crystal; space group; system; method; strain normal to the (001) plane [%]
CoNi4Si10; No. 139; (001) in-plane biaxial strain of -1%; PBE; 1.570
HfZrSi2O8; No. 119; (001) in-plane biaxial strain of +1.5%; PBEsol; -0.875